DFT results

crystal  space group  case  theory  result
SY₂  No. 186  on the lattice of Sc2S  PBEsol  phonon-induced electrical resistivity parallel to the basal plane at room temperature 41.31 uOhm cm; c-axis resistivity due to electron-phonon scattering at room temperature 91.15 uOhm cm; total EPC strength λ 0.249; conduction-electron mean free path at room temperature 6.509 nm
C₂Mo₂Nb  No. 166  -  PBEsol  ΔE_f -0.32 eV/atom